First-principles data

When Sr2Pd3Sb4 in P-4m2 is calculated with WC (remark: doubtful: it includes the strain energy of another functional's geometry), the formation energy is -0.73 eV/atom.
We ran PBEsol on U₃Si₂B₂ in I4/mmm and found that its formation energy is 0.00 eV/atom.
When Pt3CoCu6Al2 in Cm is calculated with SevenNet-0 (machine-learned potential), the formation energy is -0.30 eV/atom.
We ran PET-OMAD-S (machine-learned potential) on PbS (lead sulfide) in I4/mmm and found that its formation energy is -0.55 eV/atom. Measurements on PbS (Fm-3m) find a formation enthalpy of -100.4 kJ/mol (298 K).
When AgCsC₂ in P4₂/mmc is calculated with PET-OMAD-S (machine-learned potential), the formation energy is 0.43 eV/atom.
When NiMnCo₂Ru₄ in Amm2 is calculated with N12 (remark: doubtful: it includes the strain energy of another functional's geometry), the formation energy is 0.08 eV/atom.
When Al₃Ga₄N₃As₄ in Imm2 is calculated with SevenNet-0 (machine-learned potential), the formation energy is -0.30 eV/atom.
When HgS (mercury sulfide) in P6₃/mmc is calculated with r2SCAN (remark: doubtful: it includes the strain energy of another functional's geometry), the formation energy is -0.04 eV/atom. In the lab, HgS (α, red, P3121) shows a formation enthalpy of -56.9 kJ/mol.
We ran SCAN+rVV10 on CO₂ (carbon dioxide) in P4₂/mnm and found that its formation energy is -1.36 eV/atom.
We ran LDA on stishovite (silica) and found that its formation energy is -3.15 eV/atom. Measurements on it find a formation enthalpy of -874.4 kJ/mol (stishovite, 298 K).
When Ta₂Sr₃O₈ in R3̄m is calculated with SevenNet-0 (machine-learned potential), the formation energy is -3.00 eV/atom.
When ordered Mg₀.₂₅Zn₀.₇₅S in R3m is calculated with r2SCAN, the formation energy is -1.14 eV/atom.
We ran PBEsol on Al₂CuCoAg₂Ti₂ in P4̄m2 and found that its formation energy is -0.21 eV/atom.
When PdHf₄ in I4/mmm is calculated with r2SCAN, the formation energy is -0.28 eV/atom.
We ran PBEsol on HgN₂ in C2/m and found that its formation energy is 0.11 eV/atom.
We ran LDA on B19 MoIr in Pmma and found that its formation energy is -0.35 eV/atom.
When GaPt₂Ag₂ in Immm is calculated with mBEEF (remark: doubtful: it includes the strain energy of another functional's geometry), the formation energy is -0.25 eV/atom.
When Li7Au2 in P-31m is calculated with BEEF-vdW, the formation energy is -0.26 eV/atom.
When HfGa₂CdO₆ in P6̄m2 is calculated with HSE06 (remark: doubtful: it includes the strain energy of another functional's geometry), the formation energy is -1.74 eV/atom.
We ran PBEsol+D3 on AuSO₄ (gold(II) sulfate) in I4̄ (remark: doubtful: it includes the strain energy of another functional's geometry) and found that its formation energy is -0.80 eV/atom.
We ran SevenNet-0 (machine-learned potential) on Al₃RhW₂ in R3̄m and found that its formation energy is -0.41 eV/atom.
We ran PBEsol on Cr2N in I41/amd and found that its formation energy is -0.46 eV/atom. Experiment gives Cr2N (hexagonal, P-31m) a formation enthalpy of -25.2 kcal/mol, or -0.364 eV/atom.
We ran PBEsol on Pt₅V in P4/mmm and found that its formation energy is -0.27 eV/atom.
When Cu₅Mg₅SrBa in Pmmm is calculated with PET-OMat-S (machine-learned potential), the formation energy is -0.07 eV/atom.
We ran SevenNet-0 (machine-learned potential) on MgAs4Se8 in C2/m (remark: doubtful: it includes the strain energy of another functional's geometry) and found that its formation energy is -0.17 eV/atom.
When Ag₃Pt in I4/mmm is calculated with HSE06, the formation energy is -0.01 eV/atom.
We ran MACE-MPA-0 (machine-learned potential) on Ag₂Sb₂MnSe₆ in C2/c and found that its formation energy is -0.25 eV/atom.
We ran SevenNet-l3i5 (machine-learned potential) on Mn2PdFe9 in P4/mmm and found that its formation energy is -0.02 eV/atom.
We ran RPA@PBEsol on Ir4N in Pm-3m (remark: doubtful: it includes the strain energy of another functional's geometry) and found that its formation energy is 0.89 eV/atom.
We ran rev-vdW-DF2 on TiPtTe4 in P2/m and found that its formation energy is -0.45 eV/atom.
We ran MACE-MPA-0 (machine-learned potential) on Al₂YLaO₆ in P3̄m1 and found that its formation energy is -3.29 eV/atom.
We ran r2SCAN on Ga₅NAs₃Sb in R3m and found that its formation energy is -0.20 eV/atom.